Calculated properties

Task: estimate the HISS result for a tetragonal Sc4TiN4(100) slab in I4/m (13.9 Å thick film).
Answer: density of states within about 0.2 eV of the Fermi energy 0.254 states/eV per atom

Task: estimate the HISS result for a slab cut parallel to the (100) plane of Ti2Al3 (approx. thickness: 8 Å, orientation: {110} (parent cubic basis), substitution: Ge for outermost Al).
Answer: density of states within about 0.2 eV of the Fermi energy 0.436 states/eV per atom

Q: What does HSE06 give for Ir5Rh4Co in P4/mmm?
A: The density of states within about 0.2 eV of the Fermi energy is 0.718 states/eV per atom, the spin polarization ratio near the Fermi energy is 1.93 % and the largest on-site spin moment is 2.208 μB.

Q: What does HISS give for a slab cut parallel to the (101) plane of Pd2AgCu3 (approx. thickness: 8 Å, orientation: {310} (parent cubic basis), substitution: Ni for outermost Cu)?
A: The density of states within about 0.2 eV of the Fermi energy is 0.189 states/eV per atom, the spin polarization ratio near the Fermi energy is 0.01 % and the largest on-site spin moment is 0.993 μB.